First-principles data

six-coordinated surface site of GaF3(01-12), reaction GaCl* + 2 F* → Ga vacancy + GaF2Cl(g) at a top Ga atom (originally bonded to 6 F), simulation cell with a 2.01 nm² cross-section parallel to the surface by rev-vdW-DF2//r²SCAN+rVV10 (remark: not checked against measurements) → energy required for desorption of the etch product 3.46 eV
tetragonal (P42/nmc) ZrO2 with Mg on 3.12% of the cation sites and compensating vacancies on 1.56% of the O sites, clamped to the polar phase's (111) plane at 0% biaxial strain, in its own lowest orientation, one quasi-random Zr31MgO63 cell by r²SCAN+rVV10 (remark: not checked against measurements) → shortest cell edge in the pseudocubic setting 5.082 angstrom, intermediate pseudo-cubic cell parameter 5.084 angstrom, largest of the three pseudocubic cell lengths 5.194 angstrom
ruthenium aluminide (RuAl) in Pm-3m, copper atoms randomly occupying ruthenium lattice sites, 2.8 defects per 100 lattice sites, i.e. 6% of the Ru sublattice by r²SCAN on PBEsol geometries → approximate relative contribution of ruthenium to the PDOS at EF 99 %, approximate relative contribution of aluminum to the PDOS at EF 0.0 %, approximate relative contribution of copper to the PDOS at EF 1 %
adsorbate-free Pt(111), one impact of a neutral 6.8 eV Xe atom, incident angle 45° (0° = normal), undeflected path 1.31 Å from one Pt and 1.61 Å from a second, both in the topmost layer, sample at 0 K by r²SCAN molecular dynamics (remark: one trajectory, not a mean) → max. Xe depth relative to the highest host atom (positive below, negative above) -1.78 angstrom, minimum projectile–Pt separation during the impact 2.29 angstrom, highest single-atom platinum recoil energy in the target 0.78 eV